DFT results

According to HSE06 on r2SCAN geometries, an In atom (with a share of the trapped electrons; neighbours O at 2.10, 2.10, 2.14, 2.29 and 2.32 Å; nearest metal Ga at 2.99 Å; 2.0 Å from the defect) at an O vacancy (charge 0; the missing O was bonded to 3 In and 1 Zn; nearest metals In at 1.4 Å, In at 2.0 Å, In at 2.7 Å, Zn at 2.7 Å and Ga at 3.1 Å) in a-InGaZnO4 cooled at a rate of 3 × 10¹² K/s (remark: such values missed their lab check, which had only other elements; a learned potential made the glass; it may ionize in a larger cell) has a ¹¹⁵In NQCC (C_Q) of 77 MHz and a quadrupolar asymmetry parameter ηQ of 0.82. At the LAK on r2SCAN geometries level, an In atom (bonded to 5 O; 3.57 Å from the defect) at interstitial H (charge +1; as a hydroxyl; nearest metals Ga at 2.6 Å, In at 2.6 Å, Ga at 2.7 Å, In at 2.8 Å and In at 3.0 Å) in amorphous In-Ga-Zn-O (In:Ga:Zn = 2:3:1) (remark: such values missed their lab check, which had only other elements; a learned potential made the glass) shows a ¹¹⁵In NQCC (C_Q) of -198 MHz. At the HSE06 on r2SCAN geometries level, an In atom (bonded to 5 O at 2.09 to 2.20 Å) in amorphous indium-gallium oxide (3:1 In:Ga) (defect-free, melt-quenched sample 3) (remark: such values missed their lab check, which had only other elements; a learned potential made the glass; the sign means little, as η is near 1) shows a ¹¹⁵In NQCC (C_Q) of 106 MHz. According to LAK on r2SCAN geometries, an In atom (with a share of the trapped electrons; neighbours O at 2.05, 2.09, 2.15 and 2.23 Å; nearest metal In at 2.91 Å; 2.16 Å from the defect) at an O vacancy holding one H (charge -1; as H on metal; the missing O was bonded to 3 In and 1 Ga; nearest metals In at 1.7 Å, Ga at 2.2 Å, In at 2.2 Å, Ga at 2.5 Å and Ga at 3.5 Å) in amorphous indium-gallium oxide (2:1 In:Ga) (remark: such values missed their lab check, which had only other elements; a learned potential made the glass; metals trap two of the electrons, and in HSE06 such forms are almost never as stable as charge +1; the sign means little, as η is near 1) has a ¹¹⁵In NQCC (C_Q) of 137 MHz and a quadrupolar asymmetry parameter ηQ of 0.90. According to HSE06 on r2SCAN geometries, an In atom (bonded to 5 O at 2.07 to 2.30 Å) in amorphous In-Ga-Zn-O (In:Ga:Zn = 4:2:3) (defect-free, melt-quenched sample 5) (remark: such values missed their lab check, which had only other elements; a learned potential made the glass) has a ¹¹⁵In NQCC (C_Q) of 323 MHz. According to HSE06 on r2SCAN geometries, an In atom (bonded to 5 O; 2.72 Å from the defect) at an O vacancy (charge +2; the missing O was bonded to 3 In; nearest metals In at 2.3 Å, In at 2.5 Å, In at 2.7 Å, Ga at 3.3 Å and Ga at 3.9 Å) in amorphous In-Ga-Zn-O (In:Ga:Zn = 1:2:1) (remark: such values missed their lab check, which had only other elements; a learned potential made the glass) has a ¹¹⁵In NQCC (C_Q) of -286 MHz. According to HSE06 on r2SCAN geometries, an In atom (bonded to 6 O; 3.79 Å from the defect) at interstitial H (charge -1; as H on metal; nearest metals In at 1.9 Å, In at 2.0 Å, Zn at 2.8 Å, In at 2.9 Å and Ga at 3.2 Å) in amorphous In-Ga-Zn-O (In:Ga:Zn = 1:4:1) (remark: such values missed their lab check, which had only other elements; a learned potential made the glass; usually not the lowest form at this charge) has a ¹¹⁵In NQCC (C_Q) of -190 MHz. At the DFT (r2SCAN) level, an In atom (bonded to 6 O; 3.77 Å from the defect) at an O vacancy holding two H (charge +2; as one H on metal and a hydroxyl; the missing O was bonded to 2 In, 1 Ga and 1 Zn; nearest metals Zn at 1.9 Å, In at 2.2 Å, Ga at 2.4 Å, In at 2.6 Å and Zn at 3.2 Å) in amorphous In-Ga-Zn-O (In:Ga:Zn = 2:1:2) (remark: such values missed their lab check, which had only other elements; a learned potential made the glass; the sign means little, as η is near 1) shows a ¹¹⁵In NQCC (C_Q) of -282 MHz and a quadrupolar asymmetry parameter ηQ of 0.91. At the LAK on r2SCAN geometries level, an In atom (bonded to 5 O; 3.55 Å from the defect) at interstitial H (charge -1; as a hydroxyl; nearest metals Zn at 2.5 Å, In at 2.6 Å, In at 2.7 Å, In at 3.4 Å and In at 3.6 Å) in amorphous In-Ga-Zn-O (In:Ga:Zn = 10:1:1) (remark: such values missed their lab check, which had only other elements; a learned potential made the glass; it may ionize in a larger cell; metals trap two of the electrons, and in HSE06 such forms are almost never as stable as charge +1; includes a lasting rearrangement of the glass) shows a ¹¹⁵In NQCC (C_Q) of -141 MHz. According to HSE06 on r2SCAN geometries, an In atom (bonded to 6 O; 2.83 Å from the defect) at interstitial H (charge +1; as a hydroxyl; nearest metals In at 2.6 Å, In at 2.7 Å, In at 2.8 Å, Ga at 2.8 Å and In at 3.0 Å) in amorphous In-Ga-Zn oxide (In:Ga:Zn = 3:1:1) (remark: such values missed their lab check, which had only other elements; a learned potential made the glass) has a ¹¹⁵In NQCC (C_Q) of -318 MHz. At the DFT (r2SCAN) level, an In atom (bonded to 6 O; 3.54 Å from the defect) at an O vacancy holding one H (charge -1; as H on metal; the missing O was bonded to 3 In; nearest metals In at 2.1 Å, In at 2.4 Å, In at 2.5 Å, In at 3.2 Å and In at 3.6 Å) in In2O3 (amorphous) (remark: such values missed their lab check, which had only other elements; a learned potential made the glass; it may ionize in a larger cell; metals trap two of the electrons, and in HSE06 such forms are almost never as stable as charge +1; includes a lasting rearrangement of the glass) shows a ¹¹⁵In NQCC (C_Q) of 101 MHz and a quadrupolar asymmetry parameter ηQ of 0.37. At the HSE06 on r2SCAN geometries level, an In atom (bonded to 5 O; to 6 O without the defect; 3.85 Å from the defect) at an O vacancy holding one H (charge -1; as H on metal; the missing O was bonded to 1 In, 1 Ga and 2 Zn; nearest metals Zn at 1.9 Å, Zn at 1.9 Å, In at 2.5 Å, Ga at 2.9 Å and In at 3.4 Å) in amorphous In-Ga-Zn-O (In:Ga:Zn = 1:1:2) (remark: such values missed their lab check, which had only other elements; a learned potential made the glass; it may ionize in a larger cell; metals trap two of the electrons, and in HSE06 such forms are almost never as stable as charge +1; includes a lasting rearrangement of the glass) shows a ¹¹⁵In NQCC (C_Q) of -250 MHz. According to DFT (r2SCAN), an In atom (bonded to 6 O; 4.00 Å from the defect) at interstitial H (charge -1; as H on metal; nearest metals Ga at 1.7 Å, In at 2.0 Å, Ga at 3.3 Å, In at 3.3 Å and In at 3.4 Å) in amorphous indium-gallium oxide (1:1 In:Ga) (remark: such values missed their lab check, which had only other elements; a learned potential made the glass; usually not the lowest form at this charge) has a ¹¹⁵In NQCC (C_Q) of -85 MHz and a quadrupolar asymmetry parameter ηQ of 0.79. At the LAK on r2SCAN geometries level, an In atom (bonded to 6 O; to 5 O without the defect; 2.63 Å from the defect) at interstitial H (charge +1; as a hydroxyl; nearest metals Ga at 2.4 Å, In at 2.6 Å, In at 2.7 Å, In at 3.0 Å and Ga at 3.3 Å) in amorphous In-Ga-Zn oxide (In:Ga:Zn = 2:2:1) (remark: such values missed their lab check, which had only other elements; a learned potential made the glass; includes a lasting rearrangement of the glass) shows a ¹¹⁵In NQCC (C_Q) of 244 MHz. According to DFT (r2SCAN), an In atom (bonded to 6 O; 3.03 Å from the defect) at an O vacancy holding one H (charge -1; as H on metal; the missing O was bonded to 2 In and 1 Ga; nearest metals Ga at 1.5 Å, In at 2.0 Å, In at 2.4 Å, Ga at 3.0 Å and Ga at 3.4 Å) in amorphous indium-gallium oxide (1:2 In:Ga) (remark: such values missed their lab check, which had only other elements; a learned potential made the glass; metals trap two of the electrons, and in HSE06 such forms are almost never as stable as charge +1) has a ¹¹⁵In NQCC (C_Q) of 156 MHz and a quadrupolar asymmetry parameter ηQ of 0.55. According to HSE06 on r2SCAN geometries, an In atom (bonded to 5 O; 3.64 Å from the defect) at interstitial H (charge -1; as H on metal; nearest metals Ga at 1.8 Å, In at 1.8 Å, Zn at 2.9 Å, In at 3.0 Å and In at 3.3 Å) in amorphous In-Ga-Zn oxide (In:Ga:Zn = 3:1:2) (remark: such values missed their lab check, which had only other elements; a learned potential made the glass; usually not the lowest form at this charge) has a ¹¹⁵In NQCC (C_Q) of 308 MHz. According to DFT (r2SCAN), an In atom (bonded to 5 O at 2.06 to 2.31 Å) in amorphous indium-zinc oxide (1:1 In:Zn) (defect-free, melt-quenched sample 4) (remark: such values missed their lab check, which had only other elements; a learned potential made the glass) has a ¹¹⁵In NQCC (C_Q) of 201 MHz and a quadrupolar asymmetry parameter ηQ of 0.79. At the LAK on r2SCAN geometries level, an In atom (bonded to 5 O; 3.58 Å from the defect) at an O vacancy holding one H (charge -1; as H on metal; the missing O was bonded to 1 In and 3 Zn; nearest metals Zn at 1.5 Å, Zn at 1.7 Å, Zn at 1.8 Å, Zn at 2.6 Å and Zn at 2.9 Å) in amorphous indium-zinc oxide (1:3 In:Zn) (remark: such values missed their lab check, which had only other elements; a learned potential made the glass; metals trap two of the electrons, and in HSE06 such forms are almost never as stable as charge +1) shows a ¹¹⁵In NQCC (C_Q) of -115 MHz.